PET-OMat, harmonic, on a structure that the potential relaxed and DFT didn't gives Ca4NiO5 (space group P4/nmm) a lowest Γ-point optical phonon frequency from a machine-learned potential (negative if imaginary) of -191 cm⁻¹, a highest zone-centre mode wavenumber from an ML force field neglecting LO/TO splitting of 649 cm⁻¹, a phonon ω_min over cell-doubling q (ML potential, < 0 if imaginary) of -191 cm⁻¹, an imaginary soft-mode frequency from an ML potential (most negative value, 0 if none) of -191 cm⁻¹ and a phonon ω_max (MLIP) of 649 cm⁻¹.
PET-MAD, harmonic, on a structure that the potential relaxed and DFT didn't gives YBiO (space group P4/nmm) a lowest Γ-point optical phonon frequency from a machine-learned potential (negative if imaginary) of 9 cm⁻¹, a highest zone-centre mode wavenumber from an ML force field neglecting LO/TO splitting of 624 cm⁻¹, a phonon ω_min over cell-doubling q (ML potential, < 0 if imaginary) of -28 cm⁻¹, an imaginary soft-mode frequency from an ML potential (most negative value, 0 if none) of -28 cm⁻¹ and a phonon ω_max (MLIP) of 624 cm⁻¹.
a learned potential, harmonic, on a structure that the potential relaxed and DFT didn't predicts that Rb2(NH2)Cl (space group P21/m) has a lowest Γ-point optical phonon frequency from a machine-learned potential (negative if imaginary) of 45 cm⁻¹, a highest zone-centre mode wavenumber from an ML force field neglecting LO/TO splitting of 3451 cm⁻¹, a phonon ω_min over cell-doubling q (ML potential, < 0 if imaginary) of 29 cm⁻¹, an imaginary soft-mode frequency from an ML potential (most negative value, 0 if none) of 0 cm⁻¹, a phonon ω_max (MLIP) of 3451 cm⁻¹ and a mean phonon frequency ⟨ω⟩ (MLIP) of 623 cm⁻¹.
PET-MAD, harmonic, on a structure that the potential relaxed and DFT didn't predicts that Hf(CO3)2 (space group Pa-3) has a lowest Γ-point optical phonon frequency from a machine-learned potential (negative if imaginary) of 50 cm⁻¹, a highest zone-centre mode wavenumber from an ML force field neglecting LO/TO splitting of 1565 cm⁻¹, a phonon ω_min over cell-doubling q (ML potential, < 0 if imaginary) of 38 cm⁻¹, an imaginary soft-mode frequency from an ML potential (most negative value, 0 if none) of 0 cm⁻¹, a phonon ω_max (MLIP) of 1601 cm⁻¹ and a mean phonon frequency ⟨ω⟩ (MLIP) of 567 cm⁻¹.
PET-MAD, harmonic, on a structure that the potential relaxed and DFT didn't gives TiAsO3 (space group C2) a lowest Γ-point optical phonon frequency from a machine-learned potential (negative if imaginary) of 7 cm⁻¹, a highest zone-centre mode wavenumber from an ML force field neglecting LO/TO splitting of 864 cm⁻¹, a phonon ω_min over cell-doubling q (ML potential, < 0 if imaginary) of -23 cm⁻¹, an imaginary soft-mode frequency from an ML potential (most negative value, 0 if none) of -23 cm⁻¹ and a phonon ω_max (MLIP) of 864 cm⁻¹.
PET-MAD, harmonic, on a structure that the potential relaxed and DFT didn't predicts that WHfBaO6 (space group Pnnm, No. 58) has a lowest Γ-point optical phonon frequency from a machine-learned potential (negative if imaginary) of 40 cm⁻¹, a highest zone-centre mode wavenumber from an ML force field neglecting LO/TO splitting of 902 cm⁻¹, a phonon ω_min over cell-doubling q (ML potential, < 0 if imaginary) of 26 cm⁻¹, an imaginary soft-mode frequency from an ML potential (most negative value, 0 if none) of 0 cm⁻¹, a phonon ω_max (MLIP) of 916 cm⁻¹ and a mean phonon frequency ⟨ω⟩ (MLIP) of 338 cm⁻¹.
a learned potential, harmonic, on a structure that the potential relaxed and DFT didn't predicts that AgAuCF6 (space group P-1) has a lowest Γ-point optical phonon frequency from a machine-learned potential (negative if imaginary) of 4 cm⁻¹, a highest zone-centre mode wavenumber from an ML force field neglecting LO/TO splitting of 1352 cm⁻¹, a phonon ω_min over cell-doubling q (ML potential, < 0 if imaginary) of 1 cm⁻¹ and a phonon ω_max (MLIP) of 1352 cm⁻¹.
PET-OMat, harmonic, on a structure that the potential relaxed and DFT didn't predicts that RuPdYO5 (space group P2_1/c, No. 14) has a lowest Γ-point optical phonon frequency from a machine-learned potential (negative if imaginary) of 72 cm⁻¹, a highest zone-centre mode wavenumber from an ML force field neglecting LO/TO splitting of 645 cm⁻¹, a phonon ω_min over cell-doubling q (ML potential, < 0 if imaginary) of 40 cm⁻¹, an imaginary soft-mode frequency from an ML potential (most negative value, 0 if none) of 0 cm⁻¹, a phonon ω_max (MLIP) of 648 cm⁻¹ and a mean phonon frequency ⟨ω⟩ (MLIP) of 321 cm⁻¹.
PET-MAD, harmonic, on a structure that the potential relaxed and DFT didn't gives La3Ca2Ge5 (space group P2_1/c, No. 14) a lowest Γ-point optical phonon frequency from a machine-learned potential (negative if imaginary) of 40 cm⁻¹, a highest zone-centre mode wavenumber from an ML force field neglecting LO/TO splitting of 219 cm⁻¹, a phonon ω_min over cell-doubling q (ML potential, < 0 if imaginary) of 24 cm⁻¹, an imaginary soft-mode frequency from an ML potential (most negative value, 0 if none) of 0 cm⁻¹, a phonon ω_max (MLIP) of 220 cm⁻¹ and a mean phonon frequency ⟨ω⟩ (MLIP) of 122 cm⁻¹.
PET-OMat, harmonic, on a structure that the potential relaxed and DFT didn't predicts that MnSrGeO5 (space group Cmce, No. 64) has a lowest Γ-point optical phonon frequency from a machine-learned potential (negative if imaginary) of 40 cm⁻¹, a highest zone-centre mode wavenumber from an ML force field neglecting LO/TO splitting of 789 cm⁻¹, a phonon ω_min over cell-doubling q (ML potential, < 0 if imaginary) of 25 cm⁻¹, an imaginary soft-mode frequency from an ML potential (most negative value, 0 if none) of 0 cm⁻¹, a phonon ω_max (MLIP) of 789 cm⁻¹ and a mean phonon frequency ⟨ω⟩ (MLIP) of 357 cm⁻¹.
PET-OMat, harmonic, on a structure that the potential relaxed and DFT didn't gives Al3Mo2Sr3 (space group Pmm2, No. 25) a lowest Γ-point optical phonon frequency from a machine-learned potential (negative if imaginary) of -39 cm⁻¹, a highest zone-centre mode wavenumber from an ML force field neglecting LO/TO splitting of 506 cm⁻¹, a phonon ω_min over cell-doubling q (ML potential, < 0 if imaginary) of -138 cm⁻¹, an imaginary soft-mode frequency from an ML potential (most negative value, 0 if none) of -138 cm⁻¹ and a phonon ω_max (MLIP) of 510 cm⁻¹.
PET-MAD, harmonic, on a structure that the potential relaxed and DFT didn't gives Al2NbC3 (space group R-3m, No. 166) a lowest Γ-point optical phonon frequency from a machine-learned potential (negative if imaginary) of 51 cm⁻¹, a highest zone-centre mode wavenumber from an ML force field neglecting LO/TO splitting of 1882 cm⁻¹, a phonon ω_min over cell-doubling q (ML potential, < 0 if imaginary) of 17 cm⁻¹, an imaginary soft-mode frequency from an ML potential (most negative value, 0 if none) of 0 cm⁻¹, a phonon ω_max (MLIP) of 1882 cm⁻¹ and a mean phonon frequency ⟨ω⟩ (MLIP) of 463 cm⁻¹.
PET-OMat, harmonic, on a structure that the potential relaxed and DFT didn't predicts that BiCo2GaO5 (space group Pca21) has a lowest Γ-point optical phonon frequency from a machine-learned potential (negative if imaginary) of 29 cm⁻¹, a highest zone-centre mode wavenumber from an ML force field neglecting LO/TO splitting of 707 cm⁻¹, a phonon ω_min over cell-doubling q (ML potential, < 0 if imaginary) of 17 cm⁻¹, an imaginary soft-mode frequency from an ML potential (most negative value, 0 if none) of 0 cm⁻¹, a phonon ω_max (MLIP) of 707 cm⁻¹ and a mean phonon frequency ⟨ω⟩ (MLIP) of 298 cm⁻¹.
PET-MAD, harmonic, on a structure that the potential relaxed and DFT didn't gives LaW2N3 (space group P4/mmm) a lowest Γ-point optical phonon frequency from a machine-learned potential (negative if imaginary) of 59 cm⁻¹, a highest zone-centre mode wavenumber from an ML force field neglecting LO/TO splitting of 549 cm⁻¹, a phonon ω_min over cell-doubling q (ML potential, < 0 if imaginary) of 21 cm⁻¹, an imaginary soft-mode frequency from an ML potential (most negative value, 0 if none) of 0 cm⁻¹, a phonon ω_max (MLIP) of 740 cm⁻¹ and a mean phonon frequency ⟨ω⟩ (MLIP) of 294 cm⁻¹.
PET-MAD, harmonic, on a structure that the potential relaxed and DFT didn't gives Ru3As2 (space group C2/m, No. 12) a lowest Γ-point optical phonon frequency from a machine-learned potential (negative if imaginary) of 27 cm⁻¹, a highest zone-centre mode wavenumber from an ML force field neglecting LO/TO splitting of 273 cm⁻¹, a phonon ω_min over cell-doubling q (ML potential, < 0 if imaginary) of 30 cm⁻¹, an imaginary soft-mode frequency from an ML potential (most negative value, 0 if none) of 0 cm⁻¹, a phonon ω_max (MLIP) of 286 cm⁻¹ and a mean phonon frequency ⟨ω⟩ (MLIP) of 166 cm⁻¹.
PET-MAD, harmonic, on a structure that the potential relaxed and DFT didn't predicts that ScCuO (space group P3, No. 143) has a lowest Γ-point optical phonon frequency from a machine-learned potential (negative if imaginary) of 13 cm⁻¹, a highest zone-centre mode wavenumber from an ML force field neglecting LO/TO splitting of 712 cm⁻¹, a phonon ω_min over cell-doubling q (ML potential, < 0 if imaginary) of 7 cm⁻¹, an imaginary soft-mode frequency from an ML potential (most negative value, 0 if none) of 0 cm⁻¹, a phonon ω_max (MLIP) of 712 cm⁻¹ and a mean phonon frequency ⟨ω⟩ (MLIP) of 270 cm⁻¹.
PET-OMat, harmonic, on a structure that the potential relaxed and DFT didn't gives AgCrZr2 (space group P4/nmm, No. 129) a lowest Γ-point optical phonon frequency from a machine-learned potential (negative if imaginary) of 5 cm⁻¹, a highest zone-centre mode wavenumber from an ML force field neglecting LO/TO splitting of 330 cm⁻¹, a phonon ω_min over cell-doubling q (ML potential, < 0 if imaginary) of 3 cm⁻¹, an imaginary soft-mode frequency from an ML potential (most negative value, 0 if none) of 0 cm⁻¹, a phonon ω_max (MLIP) of 330 cm⁻¹ and a mean phonon frequency ⟨ω⟩ (MLIP) of 152 cm⁻¹.
PET-MAD, harmonic, on a structure that the potential relaxed and DFT didn't gives Nb3N4 (space group Cmcm, No. 63) a lowest Γ-point optical phonon frequency from a machine-learned potential (negative if imaginary) of 67 cm⁻¹, a highest zone-centre mode wavenumber from an ML force field neglecting LO/TO splitting of 689 cm⁻¹, a phonon ω_min over cell-doubling q (ML potential, < 0 if imaginary) of 36 cm⁻¹, an imaginary soft-mode frequency from an ML potential (most negative value, 0 if none) of 0 cm⁻¹, a phonon ω_max (MLIP) of 691 cm⁻¹ and a mean phonon frequency ⟨ω⟩ (MLIP) of 374 cm⁻¹.
PET-OMat, harmonic, on a structure that the potential relaxed and DFT didn't gives Mn2NF (space group Cmmm, No. 65) a lowest Γ-point optical phonon frequency from a machine-learned potential (negative if imaginary) of 11 cm⁻¹, a highest zone-centre mode wavenumber from an ML force field neglecting LO/TO splitting of 580 cm⁻¹, a phonon ω_min over cell-doubling q (ML potential, < 0 if imaginary) of 4 cm⁻¹, an imaginary soft-mode frequency from an ML potential (most negative value, 0 if none) of 0 cm⁻¹, a phonon ω_max (MLIP) of 580 cm⁻¹ and a mean phonon frequency ⟨ω⟩ (MLIP) of 273 cm⁻¹.
PET-OMat, harmonic, on a structure that the potential relaxed and DFT didn't predicts that NiAgY2O5 (space group Immm, No. 71) has a lowest Γ-point optical phonon frequency from a machine-learned potential (negative if imaginary) of 78 cm⁻¹, a highest zone-centre mode wavenumber from an ML force field neglecting LO/TO splitting of 608 cm⁻¹, a phonon ω_min over cell-doubling q (ML potential, < 0 if imaginary) of -35 cm⁻¹, an imaginary soft-mode frequency from an ML potential (most negative value, 0 if none) of -35 cm⁻¹ and a phonon ω_max (MLIP) of 611 cm⁻¹.
PET-MAD, harmonic, on a structure that the potential relaxed and DFT didn't gives WMg2Se4 (space group Cm, No. 8) a lowest Γ-point optical phonon frequency from a machine-learned potential (negative if imaginary) of 6 cm⁻¹, a highest zone-centre mode wavenumber from an ML force field neglecting LO/TO splitting of 316 cm⁻¹, a phonon ω_min over cell-doubling q (ML potential, < 0 if imaginary) of 3 cm⁻¹, an imaginary soft-mode frequency from an ML potential (most negative value, 0 if none) of 0 cm⁻¹, a phonon ω_max (MLIP) of 329 cm⁻¹ and a mean phonon frequency ⟨ω⟩ (MLIP) of 171 cm⁻¹.
a learned potential, harmonic, on a structure that the potential relaxed and DFT didn't gives silicon pyrophosphate (space group Pa-3, No. 205) a lowest Γ-point optical phonon frequency from a machine-learned potential (negative if imaginary) of 96 cm⁻¹, a highest zone-centre mode wavenumber from an ML force field neglecting LO/TO splitting of 1391 cm⁻¹, a phonon ω_min over cell-doubling q (ML potential, < 0 if imaginary) of -87 cm⁻¹, an imaginary soft-mode frequency from an ML potential (most negative value, 0 if none) of -87 cm⁻¹ and a phonon ω_max (MLIP) of 1394 cm⁻¹. Experimentally, it has a highest zone-centre phonon of 1234 cm⁻¹ (cubic, polycrystal, Ag mode, Raman spectroscopy).
PET-MAD, harmonic, on a structure that the potential relaxed and DFT didn't predicts that BaMg2In2N4 (space group P4/m) has a lowest Γ-point optical phonon frequency from a machine-learned potential (negative if imaginary) of 45 cm⁻¹, a highest zone-centre mode wavenumber from an ML force field neglecting LO/TO splitting of 638 cm⁻¹, a phonon ω_min over cell-doubling q (ML potential, < 0 if imaginary) of 40 cm⁻¹, an imaginary soft-mode frequency from an ML potential (most negative value, 0 if none) of 0 cm⁻¹, a phonon ω_max (MLIP) of 649 cm⁻¹ and a mean phonon frequency ⟨ω⟩ (MLIP) of 307 cm⁻¹.
PET-OMat, harmonic, on a structure that the potential relaxed and DFT didn't gives Pd3Nd2Sb4 (space group P4mm, No. 99) a lowest Γ-point optical phonon frequency from a machine-learned potential (negative if imaginary) of 24 cm⁻¹, a highest zone-centre mode wavenumber from an ML force field neglecting LO/TO splitting of 207 cm⁻¹, a phonon ω_min over cell-doubling q (ML potential, < 0 if imaginary) of -31 cm⁻¹, an imaginary soft-mode frequency from an ML potential (most negative value, 0 if none) of -31 cm⁻¹ and a phonon ω_max (MLIP) of 213 cm⁻¹.
a learned potential, harmonic, on a structure that the potential relaxed and DFT didn't gives ZnLa2SrO5 (space group P2_1/c, No. 14) a lowest Γ-point optical phonon frequency from a machine-learned potential (negative if imaginary) of 50 cm⁻¹, a highest zone-centre mode wavenumber from an ML force field neglecting LO/TO splitting of 636 cm⁻¹, a phonon ω_min over cell-doubling q (ML potential, < 0 if imaginary) of 38 cm⁻¹, an imaginary soft-mode frequency from an ML potential (most negative value, 0 if none) of 0 cm⁻¹, a phonon ω_max (MLIP) of 638 cm⁻¹ and a mean phonon frequency ⟨ω⟩ (MLIP) of 271 cm⁻¹.
PET-OMat, harmonic, on a structure that the potential relaxed and DFT didn't gives Sn2WV (space group Pmma, No. 51) a lowest Γ-point optical phonon frequency from a machine-learned potential (negative if imaginary) of -11 cm⁻¹, a highest zone-centre mode wavenumber from an ML force field neglecting LO/TO splitting of 293 cm⁻¹, a phonon ω_min over cell-doubling q (ML potential, < 0 if imaginary) of -11 cm⁻¹, an imaginary soft-mode frequency from an ML potential (most negative value, 0 if none) of -11 cm⁻¹ and a phonon ω_max (MLIP) of 293 cm⁻¹.
PET-OMat, harmonic, on a structure that the potential relaxed and DFT didn't gives MoCrGaTe4 (space group P3m1, No. 156) a lowest Γ-point optical phonon frequency from a machine-learned potential (negative if imaginary) of 12 cm⁻¹, a highest zone-centre mode wavenumber from an ML force field neglecting LO/TO splitting of 273 cm⁻¹, a phonon ω_min over cell-doubling q (ML potential, < 0 if imaginary) of 5 cm⁻¹, an imaginary soft-mode frequency from an ML potential (most negative value, 0 if none) of 0 cm⁻¹, a phonon ω_max (MLIP) of 273 cm⁻¹ and a mean phonon frequency ⟨ω⟩ (MLIP) of 135 cm⁻¹.
PET-MAD, harmonic, on a structure that the potential relaxed and DFT didn't gives Sc2Zn2O5 (space group Pc, No. 7) a lowest Γ-point optical phonon frequency from a machine-learned potential (negative if imaginary) of 39 cm⁻¹, a highest zone-centre mode wavenumber from an ML force field neglecting LO/TO splitting of 680 cm⁻¹, a phonon ω_min over cell-doubling q (ML potential, < 0 if imaginary) of 18 cm⁻¹, an imaginary soft-mode frequency from an ML potential (most negative value, 0 if none) of 0 cm⁻¹, a phonon ω_max (MLIP) of 715 cm⁻¹ and a mean phonon frequency ⟨ω⟩ (MLIP) of 344 cm⁻¹.
PET-MAD, harmonic, on a structure that the potential relaxed and DFT didn't gives AgIr (space group P4/nmm, No. 129) a lowest Γ-point optical phonon frequency from a machine-learned potential (negative if imaginary) of 4 cm⁻¹, a highest zone-centre mode wavenumber from an ML force field neglecting LO/TO splitting of 192 cm⁻¹, a phonon ω_min over cell-doubling q (ML potential, < 0 if imaginary) of 1 cm⁻¹, an imaginary soft-mode frequency from an ML potential (most negative value, 0 if none) of 0 cm⁻¹, a phonon ω_max (MLIP) of 195 cm⁻¹ and a mean phonon frequency ⟨ω⟩ (MLIP) of 115 cm⁻¹.
PET-MAD, harmonic, on a structure that the potential relaxed and DFT didn't predicts that Sn6Ag3As (space group P2_1/m, No. 11) has a lowest Γ-point optical phonon frequency from a machine-learned potential (negative if imaginary) of 4 cm⁻¹, a highest zone-centre mode wavenumber from an ML force field neglecting LO/TO splitting of 226 cm⁻¹, a phonon ω_min over cell-doubling q (ML potential, < 0 if imaginary) of 2 cm⁻¹, an imaginary soft-mode frequency from an ML potential (most negative value, 0 if none) of 0 cm⁻¹, a phonon ω_max (MLIP) of 228 cm⁻¹ and a mean phonon frequency ⟨ω⟩ (MLIP) of 115 cm⁻¹.
PET-MAD, harmonic, on a structure that the potential relaxed and DFT didn't predicts that TiGaSbO6 (space group P2_12_12, No. 18) has a lowest Γ-point optical phonon frequency from a machine-learned potential (negative if imaginary) of 35 cm⁻¹, a highest zone-centre mode wavenumber from an ML force field neglecting LO/TO splitting of 800 cm⁻¹, a phonon ω_min over cell-doubling q (ML potential, < 0 if imaginary) of 35 cm⁻¹, an imaginary soft-mode frequency from an ML potential (most negative value, 0 if none) of 0 cm⁻¹, a phonon ω_max (MLIP) of 801 cm⁻¹ and a mean phonon frequency ⟨ω⟩ (MLIP) of 392 cm⁻¹.
PET-OMat, harmonic, on a structure that the potential relaxed and DFT didn't gives Yb2MoN4 (space group Pnma) a lowest Γ-point optical phonon frequency from a machine-learned potential (negative if imaginary) of 69 cm⁻¹, a highest zone-centre mode wavenumber from an ML force field neglecting LO/TO splitting of 851 cm⁻¹, a phonon ω_min over cell-doubling q (ML potential, < 0 if imaginary) of 50 cm⁻¹, an imaginary soft-mode frequency from an ML potential (most negative value, 0 if none) of 0 cm⁻¹, a phonon ω_max (MLIP) of 860 cm⁻¹ and a mean phonon frequency ⟨ω⟩ (MLIP) of 354 cm⁻¹.